Computed values

Formula & Symmetry & Case & Functional & Remark & Result \\
\hline
NaYIn$_2$I$_6$ & R3, #146 & - & HSEsol & - & calculated smallest direct gap 3.515 eV \\
CaTiPd$_2$ & P4/mmm, #123 & - & MACE-MPA-0 (machine-learned potential) & - & formation energy -0.60 eV/atom \\
CsRbCd2P2 & P4mm & +1.6% biaxial strain in the (001) plane & DFT (LDA) & - & volume 27.0 Å³/atom \\
LaHgAsO & P4/nmm, #129 & - & DFT-r2SCAN & without LO-TO splitting & highest zone-center phonon 382 cm-1 \\